Computed values

Rb4U3O8(AsO4)2 [P21/m] by r2SCAN+rVV10 => theoretical density 5.74 g/cm3, E_hull (compound itself excluded from the hull) -22 meV per atom, crystal binding energy relative to isolated atoms 5.53 eV atom⁻¹
Na5Ni9O16 [P2/m] by r2SCAN+U => theoretical density 4.97 g/cm3, E_hull (compound itself excluded from the hull) 31 meV per atom, electronic DOS g(EF) 0.10 per eV per atom
AgIn2AsTe2 [I-4m2] by r2SCAN+rVV10 => theoretical density 5.85 g/cm3, E_hull (compound itself excluded from the hull) 12 meV per atom, crystal binding energy relative to isolated atoms 3.08 eV atom⁻¹
NaMoO2 [R-3m] by r2SCAN+U => theoretical density 5.35 g/cm3, E_hull (compound itself excluded from the hull) -82 meV per atom
K2HgSiTe4 [I-42m] by r2SCAN+rVV10 => theoretical density 5.22 g/cm3, E_hull (compound itself excluded from the hull) -21 meV per atom, crystal binding energy relative to isolated atoms 2.83 eV atom⁻¹
Sr3Sc4O9 [R3] by r2SCAN meta-GGA => theoretical density 4.45 g/cm3, E_hull (compound itself excluded from the hull) 39 meV per atom, crystal binding energy relative to isolated atoms 6.45 eV atom⁻¹
LiCaI3 [R-3] by r2SCAN+rVV10 => theoretical density 4.04 g/cm3, E_hull (compound itself excluded from the hull) 23 meV per atom, crystal binding energy relative to isolated atoms 3.26 eV atom⁻¹
V2Cr2C3 [Cmcm] by r2SCAN meta-GGA => theoretical density 6.12 g/cm3, E_hull (compound itself excluded from the hull) 94 meV per atom, crystal binding energy relative to isolated atoms 5.85 eV atom⁻¹, electronic DOS g(EF) 0.51 per eV per atom
Sr4N2IBr [R-3m] by r2SCAN+rVV10 => theoretical density 4.79 g/cm3, E_hull (compound itself excluded from the hull) 2 meV per atom, crystal binding energy relative to isolated atoms 3.99 eV atom⁻¹
CaAcZn2 [Fm-3m] by r2SCAN meta-GGA => theoretical density 6.03 g/cm3, E_hull (compound itself excluded from the hull) -21 meV per atom, crystal binding energy relative to isolated atoms 2.42 eV atom⁻¹, electronic DOS g(EF) 0.63 per eV per atom
BaAs2 [Pc] by r2SCAN meta-GGA => theoretical density 5.27 g/cm3, E_hull (compound itself excluded from the hull) -1 meV per atom, crystal binding energy relative to isolated atoms 3.57 eV atom⁻¹
magnesium scandium sulfide thiospinel by r2SCAN meta-GGA => theoretical density 2.66 g/cm3, E_hull (compound itself excluded from the hull) -14 meV per atom, crystal binding energy relative to isolated atoms 5.15 eV atom⁻¹
C2H6Te2 [C2/c] by r2SCAN+D4 => theoretical density 3.34 g/cm3, E_hull (compound itself excluded from the hull) 136 meV per atom
HgSbAs [R3m] by rev-vdW-DF2 => theoretical density 7.42 g/cm3, E_hull (compound itself excluded from the hull) 60 meV per atom, electronic DOS g(EF) 0.17 per eV per atom
NaGaSi2O6 clinopyroxene by r2SCAN meta-GGA => theoretical density 3.89 g/cm3, E_hull (compound itself excluded from the hull) -20 meV per atom, crystal binding energy relative to isolated atoms 5.72 eV atom⁻¹
Sr3Ir4Pb13 [Pm-3n] by r2SCAN meta-GGA => theoretical density 11.65 g/cm3, E_hull (compound itself excluded from the hull) 8 meV per atom, crystal binding energy relative to isolated atoms 3.79 eV atom⁻¹, electronic DOS g(EF) 0.44 per eV per atom
BaY2ZnO5 [Pnma] by r2SCAN meta-GGA => theoretical density 6.14 g/cm3, E_hull (compound itself excluded from the hull) 1 meV per atom, crystal binding energy relative to isolated atoms 6.05 eV atom⁻¹
B20 RuGe by r2SCAN meta-GGA => theoretical density 10.08 g/cm3, E_hull (compound itself excluded from the hull) 8 meV per atom, crystal binding energy relative to isolated atoms 5.34 eV atom⁻¹
Ti3TaC4 [Pm-3m] by r2SCAN meta-GGA => theoretical density 7.43 g/cm3, E_hull (compound itself excluded from the hull) 0 meV per atom, crystal binding energy relative to isolated atoms 7.52 eV atom⁻¹, electronic DOS g(EF) 0.21 per eV per atom
DyCo3B2 [P6/mmm] by r2SCAN meta-GGA => theoretical density 9.38 g/cm3, E_hull (compound itself excluded from the hull) 20 meV per atom, electronic DOS g(EF) 0.32 per eV per atom
ThPt [Cmcm] by DFT (PBEsol) => theoretical density 14.85 g/cm3, E_hull (compound itself excluded from the hull) -105 meV per atom, electronic DOS g(EF) 0.66 per eV per atom
YBO3 [R-3c] by r2SCAN meta-GGA => theoretical density 4.13 g/cm3, crystal binding energy relative to isolated atoms 7.11 eV atom⁻¹
SrCo2F6 [P-31m] by r2SCAN+U => theoretical density 4.11 g/cm3, E_hull (compound itself excluded from the hull) 27 meV per atom
AgSn3Te4 [P2/c] by r2SCAN+rVV10 => theoretical density 6.88 g/cm3, E_hull (compound itself excluded from the hull) 18 meV per atom, crystal binding energy relative to isolated atoms 3.18 eV atom⁻¹, electronic DOS g(EF) 0.43 per eV per atom